Computed values

Q: What does r²SCAN give for an O atom (bonded to 2 In and 1 Ga; 3.59 Å from the defect) at an O vacancy holding two H (charge +2; as one H on metal and a hydroxyl; the missing O was bonded to 3 In and 1 Zn; nearest metals In at 1.8 Å, Zn at 2.0 Å, In at 2.4 Å, In at 2.6 Å and Ga at 3.5 Å) in amorphous InGaZnO4 (remark: not checked against measurements; a learned potential made the glass; includes a lasting rearrangement of the glass; without the cell's charged background, about 0.2 eV higher per unit of positive charge; with the core hole its sign may differ)?
A: The initial-state chemical shift of the O 1s binding energy from its mean in the defect-free film is -0.12 eV and the O 1s BE shift (initial state only, same atom, defective minus pristine) is -0.02 eV.